First-principles data

Pd(BF4)F [C2/c] by r²SCAN+rVV10 → nearest neighbours (B–F) 1.35 Å, nearest neighbours (Pd–F) 1.96 Å
MgPt6Sb [P4/mmm] by r2SCAN → reflectance (450 nm) 59 %, reflectance (550 nm) 67 %, reflectance (633 nm) 60 %, reflectance (650 nm) 60 %
Ba5Ru2O10 [P63/mmc] by r²SCAN shifted to the HSE06 gap → computed onset above band gap 0.15 eV, onset of direct absorption at 10 per μm 2.73 eV, direct absorption at 589 nm 0.00 per μm, efficiency of an ideal solar cell 0.5 μm thick by direct absorption 12.4 %
Ca2CuIrO6 [C2/m] by r2SCAN → mean spins with what they induce (Cu) 0.84 μB, mean spins with what they induce (Ir) 2.73 μB
C10H18N8S2 [C2/c] by r²SCAN+rVV10 → volume 9.3 Å³/atom
Ba2EuO3Br [P4/nmm] by r2SCAN → mean electron effective mass 7.10 m_e
CaCu3Ga2Sb2O12 [Pn-3] by r²SCAN+U → mean Bader charge (Ca) 1.61 e, mean Bader charge (Cu) 1.22 e, mean Bader charge (Ga) 2.05 e, mean Bader charge (Sb) 3.08 e, mean Bader charge (O) -1.29 e
BaMnO4 [P212121] by r²SCAN+U → nearest neighbours (Mn–O) 1.63 Å, nearest neighbours (Ba–O) 2.75 Å
Y3Ni4Al2 [C2/m] by r2SCAN → interband ε2 (0.5 eV) 88, interband ε2 (0.75 eV) 50, interband ε2 (1 eV) 30, interband ε2 (1.25 eV) 22, interband ε2 (1.5 eV) 20, interband ε2 (2 eV) 17
Ba3Be2O5 [P21/c] by r2SCAN → mean electron effective mass 0.58 m_e
LaWBO6 [P21] by r2SCAN → field gradient Vzz (La) 9.08 ×10²¹ V/m², field gradient's asymmetry (La) 0.51, quadrupole coupling size (La) 45.3 MHz, highest NQR line (La) 9.43 MHz, field gradient Vzz (W) 22.6 ×10²¹ V/m², field gradient's asymmetry (W) 0.17
KBaCrO4 [Pnma] by HSE06 → sizes of the largest moments within atomic spheres (Cr) 0.77 μB
Sr2VCl6 [P21/c] by r²SCAN+U+rVV10 → effective density of valence states at 300 K 3e+20 per cm³, distance to the next valence band of its spin 0.00 eV, distance to the valence top of the other spin 2.28 eV
RhPd2PtGa2 [Pmc21] by r2SCAN → computed band gap with spin-orbit coupling 0.00 eV
LiMgAlH6 [P321] by r2SCAN → bulk over shear modulus 1.36, longitudinal sound speed 8.37 km/s, transverse sound speed 5.10 km/s, mean sound speed 5.63 km/s, Debye temperature 812 K, minimum lattice thermal conductivity 2.4 W/(m K)
Rb2Al2O(PO4)2 [P-1] by r2SCAN → shear modulus 20.1 GPa, Young's modulus 49.3 GPa, Poisson ratio 0.22, density 3.08 g/cm³, hydrostatic bulk modulus 27.8 GPa, universal anisotropy index 1.8
Ca6Co3RhO12 [P-1] by r²SCAN+U → bulk over shear modulus 2.09, longitudinal sound speed 6.85 km/s, transverse sound speed 3.70 km/s, mean sound speed 4.13 km/s, Debye temperature 544 K, minimum lattice thermal conductivity 1.5 W/(m K)
Ba2BiSbO6 [Pn-3] by r2SCAN → formation energy -2.23 eV/atom
Ba3Br2F4 [I4/mmm] by r2SCAN → energy above hull 5 meV/atom, cohesive energy 5.05 eV/atom, density 5.07 g/cm³
La4NbN5 [I4] by r2SCAN → plasma frequency 3.34 eV, rms Fermi velocity 4.72 ×10⁵ m/s, resistivity times mean free path 21.1 ×10⁻¹⁶ Ω m², lowest plasma frequency 3.04 eV, highest plasma frequency 3.88 eV, resistivity times mean free path along best axis 16.2 ×10⁻¹⁶ Ω m²
Zr5C4O [Immm] by r2SCAN → shear modulus 166 GPa, Young's modulus 400 GPa, Poisson ratio 0.20, density 6.69 g/cm³, hydrostatic bulk modulus 224 GPa, universal anisotropy index 0.02
Ni2In-type Rb2S [P63/mmc] by r²SCAN+rVV10 → bulk modulus 22 GPa
Pr2BiN [P4/nmm] by r²SCAN+rVV10 → electrons per atom (filled shells, N 2p) 4.0, band centre from the Fermi level (filled shells, N 2p) -2.67 eV
Bi6HfO8(PO4)2 [C2] by r2SCAN → mean electron effective mass 0.57 m_e